Within r2SCAN+rVV10, In4Bi3Sb [P4mm] is found to have a G of 17 GPa and a Young modulus of 44 GPa. YF₃ [Cmcm, no. 63] was studied in r2SCAN+rVV10, where its G equals 55 GPa and its Young modulus equals 144 GPa. NbPt3 [Pm-3m] was studied in r²SCAN, where its G equals 89 GPa and its Young modulus equals 241 GPa. TaV4Mn [F-43m] was studied in r²SCAN, where its G equals 69 GPa and its Young modulus equals 182 GPa. Within GGA-PBEsol, Sc₁₆MgIrGa₆Al₈ [Fm3̄m, no. 225] is found to have a G of 40 GPa and a Young modulus of 104 GPa. Hf2MnCo [Fm-3m] was studied in r²SCAN, where its G equals 87 GPa and its Young modulus equals 221 GPa. Cu₂CoSn [Fm3̄m, no. 225] was studied in r²SCAN, where its G equals 28 GPa and its Young modulus equals 78 GPa. Ta₂NiH₃ [Cc, no. 9] was studied in r²SCAN, where its G equals 96 GPa and its Young modulus equals 251 GPa.